Simulation summary

Compound; Space group; System; Functional; Remark; ΔEf [eV atom⁻¹]; lab value
Ag2ClI; P3m1; -; GGA-PBEsol; -; -0.36; -
indium mononitride; -; -; vdW-DF-cx; -; -0.03; formation enthalpy = -4.2 kcal/mol (298 K)
CoPt2Ni; Pmmm; -; SevenNet-l3i5 (machine-learned potential); -; -0.12; -
K4PtNiH4; P4/mmm; -; GGA-PBE; -; -0.13; -
Ba3WS6; Fm-3m; -; PET-OMat-S (machine-learned potential); -; -1.23; -
LaSi2TaO8; I-4m2; -; GGA-PBE; doubtful: it includes the strain energy of another functional's geometry; -2.93; -
Cd3HgTe2Se2; Pm; -; WC; doubtful: it includes the strain energy of another functional's geometry; -0.37; -
Ba3SSe2; P-6m2; -; r2SCAN+D4; doubtful: it includes the strain energy of another functional's geometry; -2.32; -
Zn5Ge3O8; Cm; -; r²SCAN; doubtful: it includes the strain energy of another functional's geometry; -1.18; -
HfNbP2; P-3m1; P-3m1 order with 25% unlike pairs; GGA-PBEsol; -; -1.11; -
NaH2N; P42/ncm; -; optB88-vdW; -; -0.52; NaH2N (Fddd): formation enthalpy = -123.8 kJ/mol, or -0.3208 eV/atom (298.15 K)
Ge3TiO8; C2/m; -; GGA-PBE; -; -1.95; -
AlInN2; Amm2; -; PET-OMAD-S (machine-learned potential); doubtful: it includes the strain energy of another functional's geometry; -0.25; -
TaSnS3Se; P3m1; -; MACE-MPA-0 (machine-learned potential); doubtful: it includes the strain energy of another functional's geometry; -0.61; -
YAl2InN4; P2/m; -; GGA-PBE; doubtful: it includes the strain energy of another functional's geometry; -0.76; -
Ge2ZrTiO6; Amm2; -; r2SCAN+rVV10; doubtful: it includes the strain energy of another functional's geometry; -2.43; -